{"compound": "scandium niobate", "space_group": "I-4m2, #119", "method": "HSE", "volume per atom [A^3/atom]": 13.1}